Computed values

When Sr4Cu3Mn2O4S4 (space group Ibam) is calculated with r2SCAN meta-GGA, the compression modulus is 93 GPa.
We ran r²SCAN+rVV10 on Th2AsTe (space group R-3m) and found that its compression modulus is 91 GPa.
When PrGaTe₂ (praseodymium gallium telluride) (space group No. 11) is calculated with r²SCAN+rVV10, the compression modulus is 53 GPa.
When In2AsTe (space group P4/mmm) is calculated with r2SCAN meta-GGA, the compression modulus is 58 GPa.
When B₂K₂La₂O₇ (space group No. 14) is calculated with r2SCAN meta-GGA, the compression modulus is 81 GPa.
We ran r2SCAN meta-GGA on the V-Mo-Mn compound V₆MoMn (space group No. 166) and found that its compression modulus is 151 GPa.
We ran r2SCAN meta-GGA on La₂Ni₄ZnSi₃ (lanthanum nickel zinc silicide) (space group No. 115) and found that its compression modulus is 125 GPa.
When Ge₂Sb₂Y₅ (space group No. 64) is calculated with r2SCAN meta-GGA, the compression modulus is 67 GPa.
We ran r2SCAN meta-GGA on Ca2NiGaO5 (space group Ima2) and found that its compression modulus is 142 GPa.
When cooperite (PtS) is calculated with r2SCAN meta-GGA, the compression modulus is 144 GPa.
When Y₄ZnTe₃ (yttrium zinc telluride) (space group No. 221) is calculated with r²SCAN+rVV10, the compression modulus is 65 GPa.
When Ba₂ThO₄ (barium thorium oxide) (space group No. 55) is calculated with r2SCAN meta-GGA, the compression modulus is 93 GPa.
We ran r2SCAN meta-GGA on LaCoSb2 (space group P4/nmm) and found that its compression modulus is 70 GPa.
When Sb₅Sc₆Te (space group No. 12) is calculated with r2SCAN meta-GGA, the compression modulus is 70 GPa.
We ran r²SCAN+rVV10 on Ge₃NaSbTe₅ (space group No. 8) and found that its compression modulus is 31 GPa.
We ran DFT (PBEsol) on TiW3P4 (space group Pm) and found that its compression modulus is 202 GPa.